DFT results

Crystal, Symmetry, Functional, Density [g/cm³], Energy above competing phases [meV/atom], Cohesive energy [eV/atom]
Li2Mo3S4, P1, r2SCAN+rVV10, 4.88, -19, 4.81